Computed values

1. thermal (plasma-free) ALD of Ni on Ni(111), Ni(CO)4 + N2H4 chemistry, doses: 10 Pa for 2 s then 100 Pa for 10 s, with 5 s purges: a mean-field microkinetic model on r2SCAN+rVV10//rev-vdW-DF2 (worse than guessing on published processes) (remark: this model missed its lab check; the model has no sink for the precursor's carbon, so any that stays limits growth; saturation is unsure, as dense layers rebuild the surface; unlimited, CVD-like growth from an endless supply of gas) net per-cycle Ni growth at 300 °C 64000 atoms/nm², net per-cycle Ni growth at 400 °C 160000 atoms/nm²
2. elementary step Al(CH3)2Cl* → Al(CH3)Cl* + CH3* over the Al/Ir termination of IrAl(110) after deposition of 3.9 Al atoms per nm², in-plane cell area 1.02 nm²: RPBE//rev-vdW-DF2 (remark: the saddle is mainly another motion than the bond's breaking; further bonds break past the saddle) ETS − E(gas-phase reactant) -0.67 eV
3. hydrogenated amorphous Si network (H12Si108) in which 10% of the atoms are H, reaction Si-Si + CH3OH → Si-OCH3 + H-Si of one molecule with one Si-Si bond, at a representative 2.29 Å bond whose attacked Si binds 2 H and 2 Si and whose leaving Si binds 4 Si at 101°, 103° and 132° to the bond: rev-vdW-DF2 on r2SCAN+rVV10 geometries (remark: barely checked against measurements; a learned potential made the glass; other bonds change too; some cells of the glass have a lower form; probably about 0.2 eV too low, to judge by coupled cluster on molecules; the highest of 2 saddles; the attacked bond doesn't fully break; a higher saddle may lie on the way) TS energy (relative to the isolated molecule and bare glass) 2.44 eV
4. RuAl(110) with 1.0 Cl per nm² on its terrace, etch step *Ru + *Cl → RuCl(g) (the Ru is an adatom, and takes Cl from the terrace), 1.00 nm² cell: RPBE//r2SCAN+rVV10 (remark: not checked against measurements; its electronic state is in doubt; r2SCAN+rVV10's magnetism here may be an artefact) activation energy 0.28 eV, reverse reaction barrier with the products still adsorbed 0.81 eV
5. solid CB4F6O (SMILES [O+]#C[B-](B(F)F)(B(F)F)B(F)F), molecular crystal in the P21/c structure, primitive cell of 8 formula units: PBE0-D4//rev-vdW-DF2 (remark: the same calculation in rev-vdW-DF2 missed its lab check on differences between like compounds; melting and decomposition are ignored) decadic logarithm of the saturation pressure p_sat in Pa at -75 °C -0.9, decadic logarithm of the saturation pressure p_sat in Pa at -25 °C 2.5, decadic logarithm of the saturation pressure p_sat in Pa at 25 °C 4.8, T_sub(P_vap = 1 Torr) 241 K
6. HfS2 (P-3m1) with P on 5.56% of the S sites (1.7×10²¹ cm⁻³), non-SOC calculation, bulk layered phase, ordered array of charge-neutral dopants, undoped lattice constants from r2SCAN+rVV10: TASK on r2SCAN+rVV10 geometries (remark: not checked against measurements) doping-induced energy shift of the lowest VBM sublevel, minority spin -0.243 eV, host VBM character of the lowest VBM-derived minority-spin level 40 %, energy shift on doping of the second-lowest component of the split valence band maximum in the minority-spin channel 0.571 eV, 2nd-lowest Ev sublevel spectral weight (minority spin) 50 %
7. amorphous Ga-Zn oxide (Ga:Zn = 1:1), O atom (bonded to 1 Ga and 2 Zn; 2.94 Å from the defect) at an O vacancy holding one H (charge -1; as H on metal; the missing O was bonded to 1 Ga and 2 Zn; nearest metals Ga at 1.7 Å, Zn at 2.0 Å, Zn at 2.3 Å, Zn at 2.8 Å and Ga at 3.6 Å): LAK on r2SCAN geometries (remark: such values missed their lab check; a learned potential made the glass; it may ionize in a larger cell; metals trap two of the electrons) C_Q(¹⁷O) 4.75 MHz
8. amorphous In-Zn-O with In:Zn = 1:3, O atom (bonded to 4 Zn; to 5 Zn without the defect; 2.29 Å from the defect) at an O vacancy (charge +2; the missing O was bonded to 4 Zn; nearest metals Zn at 1.8 Å, Zn at 1.9 Å, Zn at 2.0 Å, Zn at 2.1 Å and Zn at 3.0 Å): HSE06 on r2SCAN geometries (remark: such values missed their lab check; a learned potential made the glass) C_Q(¹⁷O) -2.79 MHz
9. clean (111) surface of palladium, surface Pd atom (bonded to 9 Pd, and to C of the adsorbate; 0.1 Å above the adsorbate-free surface's top heavy atom) beside intact adsorbed acetylacetone (enol), areal coverage of 0.95 per square nanometer: r2SCAN on r2SCAN+rVV10 geometries net Bader charge of the palladium atom in the ground state 0.05 e, q_Bader(Pd) with the core hole (hole charge included) 0.24 e
10. Ga_Zn-doped Zn2SnO4 (P4122) at 6.25% site fraction, 1.5×10²¹ Ga/cm³, neutral dopant in a periodic supercell, site coordinated by 6 O, undoped r2SCAN lattice parameters, site symmetry 2, without SOC: LAK on r2SCAN geometries (remark: the same calculation in HSE06 missed its lab check; another form is close in energy, and other methods may prefer it) rigid-band blue shift of the absorption edge of the undoped host at the same electron density 1.357 eV, optical effective mass of the undoped host in the rigid-band approximation at the same electron concentration 0.466 m₀, unscreened plasma frequency ħω_p (rigid-band model of the undoped host, same electron density) 2.14 eV
11. reaction of [Cu(H2O)6]²⁺ with C5HF6O2⁻ in water to give [Cu(C5HF6O2)(H2O)4]⁺ and 2 H2O, ligand, in any protonation state: hexafluoroacetylacetonate: ωB97M-V/SMD//B3LYP-D4 with no outer waters (remark: this method missed its lab check; the method's mean absolute error on like measurements is 9.3 log units) log10 K_assoc at T = 25 °C 8.7, standard Gibbs free energy of reaction at 25 °C -49.5 kJ/mol
12. monoclinic HfO2 (space group P21/c), Nb on Hf's site next to S on O's site, charge +1, on the O site with 3 Hf at 2.04 to 2.14 Å: DFT-r2SCAN net Bader charge of one oxygen atom located 2.2 Å from the center of the defect, for the lower-valued of 2 kinds of site there -1.32 e, average Bader charge of 2 O atoms 2.2 Å from the defect center (higher-valued of 2 types at that distance) -1.24 e, O Bader charge (one atom, 2.3 Å from the defect center) -1.31 e, O Bader charge (one atom, 2.9 Å from the defect center) -1.29 e, net Bader charge of one hafnium atom located 3.0 Å from the center of the defect, for the lower-valued of 2 kinds of site there 2.59 e, Bader charge of one Hf atom 3.0 Å from the defect center (higher value of the 2 types at that distance) 2.65 e
13. amorphous Ga-Zn-O with Ga:Zn = 1:2, Zn atom (bonded to 4 O at 1.94 to 2.03 Å) (the higher in coupling of 2 such), non-defective cell, melt-quench realization 5: LAK on r2SCAN geometries (remark: such values missed their lab check; a learned potential made the glass) ⁶⁷Zn NQCC (C_Q) 21.3 MHz
14. pristine am-Al2O3 surface, Cl atom (bonded to Zr, and to Al of the surface; one of 2 alike) of intact adsorbed ZrCl4, areal coverage of 0.90 per square nanometer: HSE06 ΔSCF on r2SCAN+rVV10 geometries (remark: its lab check passed, but had no case like this; one small patch, and a learned potential made the glass; at best metastable, as a reacted form is lower) EB(Cl 2p3/2) (adsorbate-free surface E_vac = 0, calibrated to one experimental line) 205.40 eV
15. volume diffusion of Sc in fcc Rh: RPBE (remark: the same calculation in r2SCAN missed its lab check) activation energy of diffusion, Ea, with any defect formation energy included 3.25 eV
16. clean (111) surface of Al, reaction SiH3(NiPr2) → SiH3* + NiPr2* (dissociative adsorption), A = 1.10 nm² per surface cell: r2SCAN+rVV10 R(Si-N) in the transition-state geometry, bond broken 2.43 Å, lower bound on the TS imaginary frequency 59 1/cm
17. 5-atom palladium nucleus on the surface of monolayer MoTe2, lowest-energy structure found, unreacted with the surface: rev-vdW-DF2 (remark: the same calculation in r2SCAN+rVV10 missed its lab check; rests on an intact structure that is metastable against reacting with the surface) detachment energy of one atom to an isolated adatom 0.37 eV, fragmentation energy into adsorbed clusters of 3 and 2 atoms 0.83 eV
18. (111) face of bare platinum, ordered monolayer of the phosphonic acid C18H39O3P (R-PO(OH)2 → RPO3H* + ½ H2, R = octadecyl), areal density 3.75 nm⁻², 1-molecule supercell: rev-vdW-DF2 (remark: this kind of calculation missed its lab check) monolayer thickness (top atom of the uncoated surface to top atom of the molecules, excluding H) 17.9 Å
19. reaction MoCp(CO)2(NO)(g) + 7/2 O3(g) → Mo(s) + 4 CO2(g) + 3 CO(g) + 1/2 N2(g) + 5/2 H2O(g): CCSD(T) with measured sublimation enthalpies reaction enthalpy at 298 K -29.22 eV
20. bare Cu(100), ordered monolayer of the sulfonic acid C6H6O3S (R-SO3H → RSO3* + ½ H2, R = phenyl): rev-vdW-DF2 (remark: not checked against measurements; a small difference, which magnifies errors) differential reaction energy per molecule from 3.94 to 4.51 molecules/nm² (negative = favorable) -1.4 eV, differential reaction energy per molecule from 4.51 to 5.26 molecules/nm² (negative = favorable) 0.2 eV
21. clean InN(000-1)-2×2 with In adatoms, reaction InCH3(g) → InCH3* (adsorption of a growth species), 1.30 nm² cell: RPBE//r2SCAN+rVV10 (remark: not checked against measurements; a bond of the slab itself opens) adsorption energy E(surface + adsorbate) − E(surface) − E(free adsorbate) -2.53 eV
22. wurtzite aluminum nitride (space group P63mc), B–H defect pair (B_Al–H_i), charge 0, spin 1/2, about Cs symmetry, nucleus: Al with 4 N at 1.87 to 1.93 Å, 3.1 Å from the atom with the most spin, mean of 2 alike: DD-PBE0 on HSE06 geometries (remark: this charge is never the stable one) ²⁷Al quadrupolar coupling constant 2.87 MHz, net spin within the atom's Voronoi cell 0.011 electrons
23. a-InGaZnO (In:Ga:Zn = 2:1:2), O atom (bonded to 1 In, 1 Ga and 1 Zn; 3.30 Å from the defect) at interstitial H (charge +1; as a hydroxyl; nearest metals In at 2.6 Å, Zn at 2.7 Å, In at 2.7 Å, Ga at 2.7 Å and In at 3.0 Å): DFT-r2SCAN (remark: not checked against measurements; a learned potential made the glass; without the cell's charged background, about 0.2 eV higher per unit of positive charge; with the core hole its sign may differ) O 1s binding energy shift in the initial-state approximation, relative to the O mean in the pristine film -0.09 eV, initial-state O 1s core-level binding energy shift relative to the same atom in the defect-free structure 0.06 eV
24. amorphous In-Zn-O with In:Zn = 1:1, O atom (bonded to 1 In and 2 Zn at 1.87 to 2.04 Å), non-defective cell, melt-quench realization 7: LAK on r2SCAN geometries (remark: such values missed their lab check; a learned potential made the glass) C_Q(¹⁷O) 3.13 MHz